At the r2SCAN+U level, Fe1 Mo1 O6 Sr2 (I4/mmm) shows a formation energy per atom of -2.54 eV per atom.
According to r2SCAN0, Cs2NaAl3F12 (R-3m) has a formation energy per atom of -3.77 eV per atom.
At the GGA-PBE level, KOs2O6 (Fd-3m) shows a formation energy per atom of -1.21 eV per atom.
At the r²SCAN level, Co2V3O5(OH)3 (R3) shows a formation energy per atom of -1.79 eV per atom.